Simulation summary

| Crystal | Space group | Functional | Cell length a [Å] | Calculated density [g/cm³] | Mean nearest-neighbour (NN) spacing [Å] |
|---|---|---|---|---|---|
| InFeIr2 | Fm-3m | DFT-PBEsol | 6.203 | 15.45 | 2.686 |